Computed values

- a-InGaZnO$_{4}$ at a low density of 5.24 g/cm³, Zn atom (bonded to 4 O at 1.90 to 2.07 Å), defect-free, quenched sample 4: r2SCAN with semicore states (remark: such values missed their lab check; a learned potential made the glass) nuclear quadrupole coupling constant C_Q of ⁶⁷Zn 16.4 MHz
- amorphous indium gallium zinc oxide with an atomic ratio of In:Ga:Zn = 1:1:2, Zn atom (bonded to 4 O; 2.94 Å from the defect) at interstitial H (charge +1; as a hydroxyl; nearest metals Zn at 2.5 Å, Zn at 2.6 Å, In at 2.8 Å, Zn at 2.8 Å and Zn at 2.9 Å): r²SCAN (remark: such values missed their lab check; a learned potential made the glass) nuclear quadrupole coupling constant C_Q of ⁶⁷Zn -17.4 MHz, asymmetry parameter of the nuclear quadrupole interaction 0.48
- amorphous indium gallium zinc oxide with an atomic ratio of In:Ga:Zn = 1:3:6, Zn atom (bonded to 5 O at 1.94 to 2.14 Å), defect-free, quenched sample 1: r2SCAN with semicore states (remark: such values missed their lab check; a learned potential made the glass) nuclear quadrupole coupling constant C_Q of ⁶⁷Zn 8.1 MHz
- amorphous indium gallium zinc oxide with an atomic ratio of In:Ga:Zn = 5:1:6, Zn atom (bonded to 5 O at 1.95 to 2.29 Å), defect-free, quenched sample 3: r²SCAN (remark: such values missed their lab check; a learned potential made the glass) nuclear quadrupole coupling constant C_Q of ⁶⁷Zn 20.8 MHz, asymmetry parameter of the nuclear quadrupole interaction 0.79
- amorphous In-Zn oxide (In:Zn = 1:3), Zn atom (bonded to 4 O; 3.27 Å from the defect) at an O vacancy holding one H (charge -1; as H on metal; the missing O was bonded to 1 In and 3 Zn; nearest metals In at 1.4 Å, Zn at 1.8 Å, Zn at 2.1 Å, Zn at 2.7 Å and Zn at 3.3 Å): r²SCAN (remark: such values missed their lab check; a learned potential made the glass; it may ionize in a larger cell; metals trap two of the electrons, and in HSE06 such forms are almost never as stable as charge +1) nuclear quadrupole coupling constant C_Q of ⁶⁷Zn 19.7 MHz, asymmetry parameter of the nuclear quadrupole interaction 0.71
- amorphous In-Zn oxide (In:Zn = 1:5), Zn atom (with a share of the trapped electrons; neighbours O at 1.93, 2.01 and 2.13 Å; nearest metal Zn at 2.66 Å; 1.6 Å from the defect) at an O vacancy (charge 0; the missing O was bonded to 1 In and 3 Zn; nearest metals Zn at 1.6 Å, Zn at 1.7 Å, In at 2.2 Å, Zn at 2.6 Å and Zn at 3.1 Å): r²SCAN (remark: such values missed their lab check; a learned potential made the glass) nuclear quadrupole coupling constant C_Q of ⁶⁷Zn -17.0 MHz, asymmetry parameter of the nuclear quadrupole interaction 0.62
- amorphous indium gallium zinc oxide with an atomic ratio of In:Ga:Zn = 3:1:2, Zn atom (bonded to 4 O; to 5 O without the defect; 2.63 Å from the defect) at an O vacancy (charge +2; the missing O was bonded to 1 In, 1 Ga and 2 Zn; nearest metals Zn at 2.6 Å, Zn at 2.9 Å, Ga at 3.1 Å, In at 3.1 Å and In at 3.4 Å): HSE06 on r2SCAN geometries (remark: such values missed their lab check; a learned potential made the glass; includes a lasting rearrangement of the glass) nuclear quadrupole coupling constant C_Q of ⁶⁷Zn 15.6 MHz
- amorphous indium gallium zinc oxide with an atomic ratio of In:Ga:Zn = 1:3:2, Zn atom (neighbours O at 1.96, 1.97 and 1.98 Å; H at 1.69 Å; nearest metal Ga at 3.27 Å; 1.69 Å from the defect) at interstitial H (charge -1; as H on metal; nearest metals Zn at 1.7 Å, Zn at 2.1 Å, Ga at 2.5 Å, In at 3.2 Å and Zn at 3.4 Å): r²SCAN (remark: such values missed their lab check; a learned potential made the glass; usually not the lowest form at this charge) nuclear quadrupole coupling constant C_Q of ⁶⁷Zn 6.1 MHz, asymmetry parameter of the nuclear quadrupole interaction 0.73